Calculated properties

Bi₃GaO (space group Pm3̄m) by rev-vdW-DF2 => density of states within about 0.4 eV of the Fermi level 0.733 states/eV per atom
Ti₃InN₂ (space group P6₃/mmc) by r2SCAN => density of states within about 0.4 eV of the Fermi level 0.510 states/eV per atom
NbW3Si8 (space group Pmmm) by MS-PBEl => density of states within about 0.4 eV of the Fermi level 0.215 states/eV per atom
tungsten disilicide (space group Fddd) by TASK => density of states within about 0.4 eV of the Fermi level 0.237 states/eV per atom
ZrTiTa₄Mo₆ (space group C2/m) by PBEsol => density of states within about 0.4 eV of the Fermi level 0.996 states/eV per atom
TaNbW₂Mo₈ (space group P1̄), -1.2% biaxial strain in the (100) plane by PBEsol => density of states within about 0.4 eV of the Fermi level 0.515 states/eV per atom, energy relative to the unstrained cell 6.408 meV/atom, mean in-plane stress, positive in tension -5.352 GPa
Ti₃AlN₂ (space group P6₃/mmc) by HSE06 => density of states within about 0.4 eV of the Fermi level 0.361 states/eV per atom
W2Nb2GeSi7 (space group P4mm) by HSE12 => density of states within about 0.4 eV of the Fermi level 0.183 states/eV per atom